hydroxylated monoclinic ZrO2(-111) surface (4.5 bridging OH/nm²), surface Zr atom (bonded to 6 O, and to Cl of the adsorbate; 1.2 Å below the adsorbate-free surface's top heavy atom) beside the adsorbed product of the step O-H* + TaCl5 → O-TaCl4* + HCl, surface coverage 0.75 nm⁻²
functional: r²SCAN on r²SCAN+rVV10 geometries
remark: the product may have lower forms
Bader charge on Zr in the ground state: 2.65 e
Bader charge of Zr with the core hole (hole charge included): 2.68 e